First-principles data

Formula & System & Theory & Remark & O 1s binding energy shift without final-state effects, relative to the O average in the defect-free film [eV] & Initial-state contribution to the O 1s binding energy shift, referenced to the same atom with no defect present [eV] \\
\hline
amorphous InGaZnO$_4$ (a-InGaZnO$_4$) & O atom (bonded to 1 In, 1 Ga and 1 Zn; 3.09 Å from the defect) at interstitial H (charge +1; as a hydroxyl; nearest metals In at 2.4 Å, In at 2.7 Å, Zn at 2.8 Å, Ga at 2.8 Å and In at 2.9 Å) & r²SCAN & not checked against measurements; a learned potential made the glass; without the cell's charged background, about 0.2 eV higher per unit of positive charge; with the core hole its sign may differ & 0.37 & -0.02 \\